{"compound": "α-aluminum(III) oxide", "space_group": "R-3c", "system": "ruthenium interstitial defect, M_tot = 1 μ_B at q = +3, M_tot = 0 μ_B at q = +2, metastable state at q = +2", "method": "r2SCAN meta-GGA", "remark": "this method missed its lab check", "transition level above valence band (+3/+2) [eV]": 1.68, "transition level below conduction band (+3/+2) [eV]": 5.47}
{"compound": "Ta-doped Σ9 (221)[1-10] symmetric tilt grain boundary of fcc Cu", "system": "one Cu atom replaced by solute per 0.77 nm² of GB, 2.2 Å from the boundary plane", "method": "r2SCAN meta-GGA", "remark": "this method missed its lab check", "segregation energy from a substitutional site in bulk Cu (negative if bound) [eV]": -0.07}
{"compound": "gaseous Hf(NMe2)3(OiPr)⁺", "system": "doublet, cation of: tris(dimethylamido)(isopropoxo)hafnium", "method": "ωB97X-D3(BJ)", "highest Hirshfeld spin population on one dimethylamido ligand": 0.92, "Hirshfeld spin population on the isopropoxo ligand": 0.00}
{"compound": "GaAl7N8", "space_group": "Cm", "system": "substitutional arsenic on the gallium site, ordered structure, atoms exchanged with the bulk elements", "method": "HSE06 hybrid DFT", "remark": "not checked against measurements", "formation energy with Fermi level in mid gap [eV]": 3.45, "most stable charge with Fermi level in mid gap [e]": 2, "formation energy with Fermi level at valence band top (charge +2) [eV]": -1.78, "formation energy with Fermi level at valence band top (charge 0) [eV]": 4.71, "formation energy with Fermi level at valence band top (charge -2) [eV]": 13.77}
{"compound": "aqueous-phase silicon–nitrogen bond scission by two HF in silicon nitride modeled as the Si(NH2)3-NHSiH3 cluster", "system": "associative reaction path, 1 M etchant as a preformed complex, 3 added explicit waters", "method": "ωB97M-V/C-PCM//B3LYP-D4", "remark": "this method missed its lab check; probably overstates the barrier, as another protonated group would leave first; ωB97M-V's Si-N barriers are far below those from measured etch rates", "Gibbs energy barrier at 25 °C (largest rise from the reactants or any minimum reached first) [kJ/mol]": 42.7, "log10 of the Eyring rate per bond in s⁻¹ (25 °C, 1 mol/L of preassociated etchant)": 5.3}
{"compound": "Sb_Si substitutional defect at the (114) symmetric [1-10]-tilt grain boundary in C11b WSi2", "system": "one Si atom replaced by solute per 0.82 nm² of GB, 1.9 Å from the boundary plane", "method": "r2SCAN meta-GGA", "remark": "not checked against measurements", "segregation energy from a substitutional site in bulk WSi2 (negative if bound) [eV]": -1.03}
{"compound": "α-germanium(II) telluride", "space_group": "R3m", "system": "substitutional carbon on the tellurium site", "method": "HSE06 hybrid DFT", "distance from the C atom to its nearest neighbour, Ge (charge -2) [Å]": 2.06, "displacement of the C atom from the lattice site (charge -2) [Å]": 0.58}
{"compound": "Cl* on Si-precovered, Ni/Si-terminated NiSi(111) (2.6 Si*/nm²)", "system": "surface cell area 1.16 nm²", "method": "rev-vdW-DF2", "remark": "this method missed its lab check on clean surfaces", "adsorption energy (negative if bound) [eV]": -3.51, "change in adsorption energy from the clean surface (positive if weaker) [eV]": 0.33}
{"compound": "[Ti(C2H3O3)(OH)3(H2O)] species in an aqueous medium", "system": "octahedral, singlet, ligand bound by 1 alcohol OH and 1 carboxyl O, protonated at coordinated alcohol O; ligand, in any protonation state: glycolate", "method": "B3LYP-D4/C-PCM with 12 explicit outer waters", "mean bond length from Ti to the ligand's carboxyl O [Å]": 2.041, "mean bond length from Ti to the ligand's alcohol OH [Å]": 2.273, "mean bond length from Ti to hydroxide [Å]": 1.837, "mean bond length from Ti to water [Å]": 2.188, "number of hydrogen bonds donated to the outer waters": 6, "number of hydrogen bonds accepted from the outer waters": 5}
{"compound": "MFM capacitor at V = 0 (film: Pca21 Hf0.5Zr0.5O2 (111), both electrodes: Ru (0001))", "system": "6 cation planes thick, ordered alloy, hcp Ru strained to fit the film, abrupt single-domain model, polarization counted from cubic fluorite, with 1/2 O added and 1/2 H added for each outermost cation at its top interface, polarized away from the top interface", "method": "r2SCAN+rVV10", "remark": "not checked against measurements", "shift of the top interface's electron barrier from the stoichiometric interface's [eV]": 0.52}
{"compound": "bare WC(0001), ending in W", "system": "etch step NF3(g) → F (on 3 W) + NF2 (on 1 W) (NF3 breaking its N-F bond), 0.88 nm² surface cell", "method": "r2SCAN+rVV10", "F-N distance at the transition state (a bond that the reaction breaks) [Å]": 1.62, "lower bound on the transition state's imaginary frequency [cm-1]": 347}
{"compound": "LaRhIn2", "space_group": "Cmcm", "system": "after r2SCAN structural relaxation, unit cell with a < c < b", "method": "HSE06 + Boltzmann transport with a constant mean free path", "remark": "the same calculation in r2SCAN missed its lab check", "apparent carrier density from the size of the mean Hall coefficient at 295 K [×10²² cm⁻³]": 4.24, "Hall mobility at 295 K per nm of mean free path [cm²/(V s)]": 0.720}
{"compound": "bare monoclinic ZrO2(-111) slab", "system": "etch step CF3I(g) → CF3 (on 1 O and 1 Zr) + I (on 2 Zr) (CF3I breaking its C-I bond), 1.33 nm² surface cell", "method": "r2SCAN+rVV10", "remark": "charges from the smooth valence density", "Bader charge of the reacting Zr atom at the transition state [e]": 2.62, "Bader charge of the reacting O atom at the transition state [e]": -1.10, "Bader charge of the reacting C atom at the transition state [e]": 1.98, "Bader charge of the reacting I atom at the transition state [e]": -0.26}
{"compound": "gaseous GeH(OH)", "system": "name: hydrido(hydroxo)germanium", "method": "binary-encounter-Bethe (BEB) theory on Hartree-Fock orbitals with an ωB97M-V threshold", "remark": "not checked against measurements", "total electron-impact ionization cross section at 70 eV [Å²]": 5.68, "total electron-impact ionization cross section at 100 eV [Å²]": 5.44, "total electron-impact ionization cross section at 200 eV [Å²]": 4.24, "total electron-impact ionization cross section at 500 eV [Å²]": 2.47, "total electron-impact ionization cross section at 1000 eV [Å²]": 1.49}
{"compound": "the aqueous equilibrium [TiO(OH)4]²⁻ + C4H6O6 ⇌ [Ti(C4H3O6)(OH)3(H2O)]²⁻ + H2O", "system": "ligand, in any protonation state: L-tartrate", "method": "r2SCAN-D4/SMD//B3LYP-D4 with no outer waters", "remark": "not checked against measurements, and ωB97M-V/SMD's mean absolute error on binding constants is 8.1 log units", "log10 of the equilibrium constant at 25 °C": 26.1}
{"compound": "interstitial H in a non-crystalline In-Ga-Zn mixed oxide (In:Ga:Zn = 2:2:1 by moles of metal)", "system": "defect charge 0, H bridging Zn and Ga at 1.66 and 1.92 Å respectively, H to nearest O 2.10 Å", "method": "r2SCAN meta-GGA", "remark": "a learned potential made the glass", "Bader charge of H [e]": -0.22}
{"compound": "polar orthorhombic (Pca21) Hf0.5Zr0.5O2 with La on 6.25% of the cation sites, Sc on 6.25% of the cation sites and compensating vacancies on 3.12% of the O sites", "system": "stress-free, one quasi-random Hf14Zr14La2Sc2O62 cell, single domain, axis 1 the long one and 3 along the polarization as counted from fluorite", "method": "GGA-PBEsol", "remark": "not checked against measurements; the polar phase is strongly distorted", "piezoelectric constant d33 [pm/V]": -1.0, "piezoelectric constant d31 [pm/V]": 2.9, "piezoelectric constant d32 [pm/V]": -2.6, "piezoelectric constant d15 [pm/V]": 4.9, "piezoelectric constant d24 [pm/V]": 12.6, "piezoelectric constant d33,f of a clamped film (along c) [pm/V]": -1.10}
{"compound": "Ca-doped antipolar orthorhombic Pbca HfO2 with 3.12% Ca on the cation sites and 1.56% charge-compensating O vacancies on the O sites", "system": "coherent with the (111) plane of the polar phase at +2% biaxial strain, in its own most stable orientation, one SQS supercell (Hf31CaO63)", "method": "HSE06 on r2SCAN+rVV10 geometries", "remark": "not checked against measurements", "highest filled level relative to the polar Pca21 film's (aligned at the anions) [eV]": -0.06, "lowest empty level relative to the polar Pca21 film's (aligned at the anions) [eV]": 0.53}
{"compound": "bare W(110)", "system": "reaction MoCp2H2 → C10H11Mo* + H* (by C-H scission; MoCp2H2 = bis(cyclopentadienyl)dihydridomolybdenum) at a full inhibitor layer of butanethiol (bound by BuSH → C4H9* + S* + ½ H2; 2.7 per nm²), 1.48 nm² cell", "method": "r2SCAN+rVV10", "remark": "not checked against measurements; the inhibitors move aside, over an unknown barrier", "reaction energy (from the separated reactants to the adsorbed products) [eV]": -1.86}
{"compound": "gaseous RuEt(CO)", "system": "name: carbonyl(ethyl)ruthenium", "method": "ωB97M-V without VV10//ωB97X-D3(BJ)", "dipole moment [D]": 3.65}
{"compound": "a free-standing (100) film of 6 cation layers cut from β (C2/m) Ga2O3", "system": "indexed on a 12.2 × 3.0 × 5.8 Å cell, 2×1 cell, bare", "method": "one-shot HSE06 on r2SCAN+rVV10 orbitals and geometries", "remark": "not checked against measurements", "surface energy (mean of both faces) [J/m²]": 0.5, "energy relative to the bulk β (C2/m) phase [meV per cation]": 99.3}
{"compound": "t-Hf0.5Zr0.5O2:Sc (P42/nmc) with 6.25% Sc on the cation sublattice and 1.56% charge-compensating V_O on the O sublattice", "system": "coherent with the (111) plane of the polar phase at -3% biaxial strain, in its own most stable orientation, one SQS supercell (Hf15Zr15Sc2O63)", "method": "HSE06 on r2SCAN+rVV10 geometries", "remark": "not checked against measurements; the tetragonal cell is distorted, and is tetragonal only on average", "computed band gap (counting any defect levels) [eV]": 5.1}
{"compound": "carbon", "space_group": "Fd-3m", "system": "complex formed by oxygen on a lattice site and oxygen on a lattice site, charge +2, atom: C with 3 C at 1.51 to 1.53 Å and 1 O at 1.53 Å, 1.5 Å from the defect", "method": "PBEsol ΔSCF on r2SCAN geometries", "remark": "such values missed their lab check", "core-level C 1s binding-energy shift (relative to the perfect crystal) [eV]": 3.35}
{"compound": "rock-salt TiN", "space_group": "Fm-3m", "system": "Rh on Ti's site", "method": "RPBE", "remark": "not checked against measurements", "isotropic principal value of the elastic dipole (positive if it expands the crystal) [eV]": 3.5}